Sc3ZrRu4 (space group C2/m) was studied in r²SCAN, where its theoretical band gap equals 0.00 eV. BeTl2TiTe4 (space group Fmm2) was studied in HSE, where its theoretical band gap equals 0.59 eV. Within HSE06+D3(BJ), cyclododecasulfur (S) (+2.4% (010) biaxial strain, out-of-plane dimension fixed) is found to have a theoretical band gap of 3.27 eV. In the lab, unstrained S (Fddd) shows a band gap of 2.6 eV (300 K). Within r2SCAN-L, MnPtCu2 (space group I4/mmm) (magnetic ordering: UUD) is found to have a theoretical band gap of 0.00 eV. CdZn3S2Se2 (space group Cmm2) was studied in HSE, where its theoretical band gap equals 2.44 eV. MgHg2ZnTe4 (space group Pmm2) was studied in HSE, where its theoretical band gap equals 1.13 eV. BaPdBN (space group P4/nmm) was studied in GGA-PBEsol, where its theoretical band gap equals 0.00 eV. Within HSE, Mn2Co3Pt2Ni (space group I-4m2) is found to have a theoretical band gap of 0.00 eV. Pb (space group I4/mmm) was studied in DFT-LDA, where its theoretical band gap equals 0.00 eV. Experiment gives Pb (phase not stated) a band gap of 0 eV (a metal, no gap). In2B2NAs3 (space group Amm2) was studied in MVS, where its theoretical band gap equals 0.00 eV. Within OFR2, Al2B2N3As (space group P3m1) is found to have a theoretical band gap of 0.00 eV. Within r²SCAN, BaGeAs2O8 (space group C2/m) (+1.6% biaxial strain in the (001) plane) is found to have a theoretical band gap of 3.54 eV.